Simulation summary

[HSE] zinc-blende Ge0.5Si0.5 in F-43m, Pd on the Si site (remark: unreliable, as a larger cell changes the relaxation energy greatly): Franck-Condon shift dFC for capture of a hole by a center of charge -1 = 0.17 eV
[r²SCAN+rVV10] Ti(NMe2)4 adsorbed on W(110), with half a layer of O in threefold hollows (2×1), coverage 0.88 per nm², reacted: split into TiC6H18N3 (on O and W) and C2H6N (on W), 1 Ti-N bond opened (remark: not checked against measurements; other products may be lower): E_ads for reactive adsorption from the gas phase (negative if exothermic) = -2.84 eV
[r²SCAN] amorphous indium gallium oxide with an atomic In:Ga ratio of 2:1, In atom (bonded to 4 O and 1 H; to 5 O without the defect; 1.90 Å from the defect) at interstitial H (charge -1; as H on metal; nearest metals Ga at 1.7 Å, In at 1.9 Å, In at 2.9 Å, In at 3.2 Å and Ga at 3.6 Å) (remark: not checked against measurements; a learned potential made the glass; usually not the lowest form at this charge; without the cell's charged background, about 0.2 eV higher per unit of positive charge; with the core hole its sign may differ): In 1s XPS binding energy shift (initial-state approximation) referenced to the mean of all In sites in the defect-free film = 0.59 eV, In 1s binding energy shift without final-state effects, relative to the same atom in the absence of the defect = 0.22 eV
[DD-PBE0 on HSE06 geometries] bixbyite In2O3 in Ia-3, Al on In's site next to Mg on In's site, charge 0, spin 1/2, on the In site with 6 O at a mean 2.18 Å and the In site with 6 O at a mean 2.19 Å, about C1 symmetry, nucleus: In with 6 O at 2.10 to 2.28 Å, 4.67 Å from the atom with the most spin (remark: a lower, rearranged state exists): e²Qq/h of ¹¹⁵In = -179 MHz, spin density integrated over the atom's Voronoi cell = 0.001 electrons